ZrIrSi [#62] / HSE12s / computed energy gap: 0.00 eV; vs observed: band gap = 0 eV (C37 (Co2Si type), a metal, no gap)
HfNi2As2 [I4/mmm] / HLE17 / average DOS within approximately ±0.2 eV of the Fermi level: 0.504 states/eV per atom
TaCrNb2C4 [#12] / MACE-MPA-0 (machine-learned potential) / G_H: 166.2 GPa / Hill-averaged Young's modulus: 421.4 GPa / ν_VRH: 0.268 / polycrystalline longitudinal elastic wave velocity v_l: 7.615 km s⁻¹ / transverse sound velocity v_t of the polycrystalline aggregate: 4.285 km s⁻¹ / Debye temperature (elastic): 644.0 K
HfNb3Mo3Al [R3] / LDA (remark: doubtful: the average over energy may be far from the value at the Fermi level itself, and can even change the other way) / average DOS within approximately ±0.2 eV of the Fermi level: 0.687 states/eV per atom
Ti2NbS3Te3 [P3m1] / rev-vdW-DF2 / average volume per atom: 22.3 Å³ per atom
RuIrO4 [#31], (001) in-plane biaxial strain of +1.2% / MS1 (remark: doubtful: the average over energy may be far from the value at the Fermi level itself, and can even change the other way) / average DOS within approximately ±0.4 eV of the Fermi level: 0.436 states/eV per atom
MnAu9Pt2 [#123] / LDA / net magnetic moment μ: 0.37 μ_B/atom
OI-HfO2, applied [001]–[010] shear of +4.5% / AK13 / hole effective mass m_h* harmonically averaged over directions: 2.541 mₑ
CeRu2CP [#63], (001) in-plane biaxial strain of +1.5% / PBEsol (remark: doubtful: the average over energy may be far from the value at the Fermi level itself, and can even change the other way) / average DOS within approximately ±0.2 eV of the Fermi level: 1.236 states/eV per atom
Nb2Co3Zn2 [#166], opposite spins on successive (10-10) layers / PBEsol / average DOS within approximately ±0.4 eV of the Fermi level: 0.623 states/eV per atom / largest atomic spin magnetic moment: 0.551 μ_B / energy difference ΔE relative to the calculation started from ferromagnetic (FM) order: 10.93 meV per Co atom
Ba2AuIn7 [#115] / PBEsol / formation enthalpy: -0.43 eV per atom
Ag2In5 [C2/m] / PBEsol / average DOS within approximately ±0.2 eV of the Fermi level: 0.412 states/eV per atom
Ni2CoSn [#216] / r²SCAN / net magnetic moment μ: 0.54 μ_B/atom
In3Al2P2Sb3 [R3m] / SOGGA / formation enthalpy: -0.07 eV per atom
MnRh2SO8 [P2/m] / MACE-MPA-0 (machine-learned potential) / G_H: 60.69 GPa / Hill-averaged Young's modulus: 160.2 GPa / ν_VRH: 0.320 / polycrystalline longitudinal elastic wave velocity v_l: 6.379 km s⁻¹ / transverse sound velocity v_t of the polycrystalline aggregate: 3.282 km s⁻¹ / Debye temperature (elastic): 502.3 K
Ga6TeSe2S3 [#156], +1.5% strain applied along the [1-100] axis / r2SCAN+D3(BJ) / computed energy gap: 0.35 eV